Task: estimate the HSE06 on r2SCAN geometries result for an H atom (neighbours Zn at 1.78 Å (which has 4 O), In at 2.15 Å (6 O); nearest O at 2.10 and 2.46 Å) at interstitial H (charge 0; as H on metal; nearest metals Zn at 1.8 Å, In at 2.2 Å, In at 3.0 Å, Zn at 3.1 Å and Zn at 3.3 Å) in amorphous InGaZnO4 of low density (5.53 g/cm³) (remark: a learned potential made the glass; the structure isn't a minimum in HSE06; this form is never the stable one in HSE06).
Answer: ¹H Fermi contact hyperfine coupling 869 MHz, A_min(¹H) (hyperfine principal value of smallest magnitude) 864 MHz, ¹H hyperfine interaction along the principal axis of second-strongest coupling 870 MHz and A_max(¹H) (hyperfine principal value of largest magnitude) 874 MHz